{"formula": "isolated Au adatom on Zr(0001)", "xc": "DFT (PBEsol)", "nearest Zr neighbor distance in the transition-state geometry of the most favorable hop [angstrom]": 2.70, "adatom z coordinate at the saddle point of the easiest hop, with the clean surface's topmost atom at z = 0 [angstrom]": 1.96, "Hirshfeld spin moment (absolute value) of the diffusing adatom at the top of the lowest hopping barrier [Bohr magnetons]": 0.00}